r²SCAN gives ScWN3 in Ama2 (with the lattice vectors of YWN3) a lowest zone-center optical phonon frequency (negative if imaginary) of -108.8 cm⁻¹, a mean electronic dielectric constant ε_∞ of 7.343 and a mean long-wavelength refractive index of 2.710.

r²SCAN predicts that Nb2VMn3Al6 in Imm2 has a ΔE_f of -0.2 eV atom⁻¹.

M06-2X predicts that MgCu2In2S5 in Cm has a calculated energy gap of 4.1 eV.

r2SCAN+rVV10 gives AgSe in C2/m a density of electronic states g(E) within roughly 0.4 eV on either side of the Fermi level of 0.408 states/eV per atom and a maximum phonon frequency at Γ (simulation cell) of 204.8 cm⁻¹.

r²SCAN gives Sn8CSi in I-4 a calculated energy gap of 0.0 eV.

GGA-PBEsol predicts that calcite-type GaBO3 (-0.8% uniaxial strain parallel to [0001]) has a lowest zone-center optical phonon frequency (negative if imaginary) of 216.7 cm⁻¹, an average κ_L at 300 K of 17.68 W/m-K, a lattice contribution to the thermal conductivity normal to the c axis at 300 K of 17.32 W/m-K, a c-axis component of the lattice thermal conductivity tensor at 300 K of 18.40 W/m-K and an isotopically pure lattice thermal conductivity κ_pure at 300 K, averaged over x, y and z of 17.98 W/m-K.

HSE predicts that LiCaZnF6 in P312 (remark: without LO-TO splitting) has a maximum zone-center phonon frequency (no LO-TO splitting) of 450 cm⁻¹.

revM11 predicts that ordered Cd0.5Hg0.5Te in P-4m2 has a calculated energy gap of 4.5 eV.

PET-OMAD-S (machine-learned potential) predicts that Zn4SnS5 in I4/mmm has a ΔE_f of -0.5 eV atom⁻¹.

HSE gives AuAgCl6 in R-3 (remark: without LO-TO splitting) a maximum zone-center phonon frequency (no LO-TO splitting) of 328 cm⁻¹.

r²SCAN gives PbMg3TeSSe2 in Cm a crystal density of 4.268 g/cc, a nearest-neighbor distance averaged over all atoms of 2.595 Å, a unit-cell edge length a of 8.426 Å, a lattice constant b of 8.855 Å, a cell length c of 6.285 Å and a β (conventional cell) of 97.28 deg.

r²SCAN gives Hf4RhAu in P4/mmm a ρλ along the c-axis of 37.05 10⁻¹⁶ Ω m².

GGA-PBEsol gives TiWGe in I4mm a bulk resistivity × MFP, directional mean of 18.31 10⁻¹⁶ Ω m², an in-plane ρ_0 × λ (⊥ c) of 20.84 10⁻¹⁶ Ω m², a ρλ along the c-axis of 14.73 10⁻¹⁶ Ω m², a Voigt-Reuss-Hill Poisson ratio ν_VRH of 0.277, a polycrystalline longitudinal elastic wave velocity v_l of 5.501 km s⁻¹ and a polycrystalline transverse sound velocity of 3.055 km s⁻¹.

r2SCAN+D3(BJ) gives BeTe in R-3m a mean atomic volume of 23 Å³ per atom.

PET-OMAD-S (machine-learned potential) predicts that CsRbSi2H4 in P1 has a formation energy referenced to the C2 phases of RbSiH2 and CsSiH2 of 0.563 meV per atom.

r²SCAN predicts that Sc4ZrN4 in I4/m has a ΔE_f of -1.9 eV atom⁻¹.